When Bi_Te (site 6 of 6) in triclinic Cd5STe6Zn2 [P1] (on 1 of 12 sublattice sites) is calculated with DFT (LDA) (remark: doubtful), the net spin magnetic moment per cell is 0.000 Bohr magnetons and the largest on-site spin moment is 0.000 Bohr magnetons. We ran N12-SX on the (11-20) surface of HgIn4P4S [R3m] (4.2 Å film) and found that its computed lowest direct bandgap is 2.619 eV. When neutral Zn_Pd in tetragonal NiPd2Zn [P4/mmm] (pure-element reservoirs, 32-atom supercell) is calculated with hybrid DFT (HSE06) (remark: doubtful: it includes the strain energy of another functional's geometry), the defect formation energy is 0.14 eV. When monoclinic ordered Sn0.3Ge0.3Si0.4 [Cm] is calculated with SCAN, the computed largest eigenvalue gap in the neighborhood of the Fermi level is 0.255 eV and the computed HOMO-LUMO gap is 0.255 eV.